Calculated properties

| compound | case | method | remark | result |
|---|---|---|---|---|
| reaction Ir(EtCp)(chd)* → Ir(EtCp)* + chd* on Ir(111) precovered with 5.6 NH per nm² | 1.61 nm² cell, chd: 1,3-cyclohexadiene | harmonic transition-state theory on optB88-vdW//rev-vdW-DF2 | the same calculation in rev-vdW-DF2 missed its lab check on clean surfaces' barriers; the layer rearranges into a lower form than its reference; the surface itself rearranges; counts from the reactant's rearranged layer; the top may be too high, as its layer is in a higher form than the reactant's; the search may have missed a lower arrangement of the layer; DFT didn't follow the whole path; may be too fast, as any rise to the separated fragments isn't counted | log10 of the forward rate constant in s⁻¹ (200 °C) -8.0; log10 of the forward rate constant in s⁻¹ (300 °C) -4.2; log10 of the forward rate constant in s⁻¹ (400 °C) -1.6 |
| Rh(acac)3 → Rh(acac)2 + acac (reactant and products adsorbed on Rh(100)) | acac: acetylacetonate | harmonic transition-state theory on rev-vdW-DF2 | this method missed its lab check on barriers; DFT didn't follow the whole path | log10 of the forward rate constant in s⁻¹ (200 °C) 6.5; log10 of the forward rate constant in s⁻¹ (300 °C) 7.6; log10 of the forward rate constant in s⁻¹ (400 °C) 8.4; log10 of the backward rate constant in s⁻¹ (300 °C, per site at unit coverages) -7.9; log10 of the reaction probability per collision from the gas (300 °C) 0.0 |
| dissociation of adsorbed HCOOH to adsorbed HCO and OH on the Mo(321) surface with (CH$_3$)$_3$CN preadsorbed at a coverage of 3.0 nm⁻² | slab cell with a surface area of 1.67 nm² | harmonic transition-state theory on r2SCAN+rVV10//rev-vdW-DF2 | the same calculation in rev-vdW-DF2 missed its lab check on clean surfaces' barriers; the layer rearranges into a lower form than its reference; the layer has a lower arrangement that the search missed; counts from the reactant's rearranged layer; the top may be too high, as its layer is in a higher form than the reactant's; the search may have missed a lower arrangement of the layer | log10 of the forward rate constant in s⁻¹ (200 °C) 9.2; log10 of the forward rate constant in s⁻¹ (300 °C) 10.0; log10 of the forward rate constant in s⁻¹ (400 °C) 10.5 |
| dissociation of adsorbed AlH(CH$_3$)Cl into adsorbed Al(CH$_3$)Cl and H on the Al/Ru-terminated RuAl(110) surface | - | harmonic transition-state theory on rev-vdW-DF2 | this method missed its lab check on barriers | log10 of the forward rate constant in s⁻¹ (200 °C) 12.9; log10 of the forward rate constant in s⁻¹ (300 °C) 13.0; log10 of the forward rate constant in s⁻¹ (400 °C) 13.1; log10 of the backward rate constant in s⁻¹ (300 °C, per site at unit coverages) 13.1; log10 of the reaction probability per collision from the gas (300 °C) 0.0 |
| reaction Ru(CH3)Cp(CO)2* → Ru(CH3)(CO)2* + (Cp)* on Ru(0001) precovered with 10.1 O per nm² | slab cell with a surface area of 1.59 nm² | harmonic transition-state theory on rev-vdW-DF2 | this method missed its lab check on clean surfaces' barriers; DFT didn't follow the whole path; may be too fast, as any rise to the separated fragments isn't counted | log10 of the forward rate constant in s⁻¹ (200 °C) -9.1; log10 of the forward rate constant in s⁻¹ (300 °C) -4.9; log10 of the forward rate constant in s⁻¹ (400 °C) -2.0; log10 of the reaction probability per collision from the gas (300 °C, if the layer doesn't block it) -14.6 |
| the reaction Hf(HBr)NBr3* → HfNBr3* + HBr* on Hf/N-terminated HfN(100) | - | harmonic transition-state theory on r2SCAN+rVV10//rev-vdW-DF2 | the same calculation in rev-vdW-DF2 missed its lab check on barriers; freeing the products takes more than this barrier; only an estimate, as no saddle converged; a reactant or product has no intact minimum | log10 of the forward rate constant in s⁻¹ (200 °C) 8.9; log10 of the forward rate constant in s⁻¹ (300 °C) 9.4; log10 of the forward rate constant in s⁻¹ (400 °C) 9.8 |
| the reaction CH3CHCH* → CH2CHCH* + H* on Al-terminated NiAl(100) | - | harmonic transition-state theory on optB88-vdW//rev-vdW-DF2 | the same calculation in rev-vdW-DF2 missed its lab check on barriers | log10 of the forward rate constant in s⁻¹ (200 °C) 3.5; log10 of the forward rate constant in s⁻¹ (300 °C) 5.1; log10 of the forward rate constant in s⁻¹ (400 °C) 6.3; log10 of the backward rate constant in s⁻¹ (300 °C, per site at unit coverages) 0.0 |
| reaction Zr(cyclo[CCHCHCHCH])(N(CH3)2)3* → Zr(N(CH3)2)3* + cyclo[CCHCHCHCH]* on Al-terminated D023-ZrAl3(110) | - | harmonic transition-state theory on RPBE//rev-vdW-DF2 | - | log10 of the forward rate constant in s⁻¹ (200 °C) 4.5; log10 of the forward rate constant in s⁻¹ (300 °C) 5.8; log10 of the forward rate constant in s⁻¹ (400 °C) 6.8; log10 of the backward rate constant in s⁻¹ (300 °C, per site at unit coverages) 3.0 |